crystal & symmetry & theory & calculated direct gap E$_{g}$^dir [eV] & calculated E$_{g}$ (with SOC) [eV] \\
\hline
Cu$_{2}$HgSiTe$_{3}$Se & Cm & HSE06 & 0.78 & 0.55 \\